(0001)-oriented Li3Bi surface (P63/mmc), 8.5 Å thick film; SCAN; electron affinity (EA): 1.94 eV
(110)-oriented B2 CeTe surface, 10.6 Å thick film; DFT (LDA); net spin moment: 0.63 μB per atom
(100)-oriented tetragonal WSi2 surface, 8.1 Å thick film; optB88-vdW (remark: doubtful: it includes the strain energy of another functional's geometry); surface energy per unit area: 2.75 J m⁻²
Li2TaNbO6 (R3); GW (G0W0 from PBE); calculated band gap: 5.09 eV
MgPb2S2Se (C2/m), neutral missing Mg atom (v(Mg)), pure-element reservoirs, 30-atom supercell; DFT-PBE; E_f: 3.44 eV
BeCdSSe (R3m), (11-20) surface, 3.9 Å film; DFT-PBEsol; IP: 6.29 eV
CrFe2, slab cut parallel to the (10-10) plane, approx. thickness: 10 Å, orientation: {211} (parent cubic basis), substitution: Mn for outermost Fe; DFT (r2SCAN) (remark: doubtful); net spin moment: 1.30 μB per atom
SnSi7Ge8 (F-43m); DFT-PBE; directionally averaged hole effective mass (harmonic mean): 0.115 m_0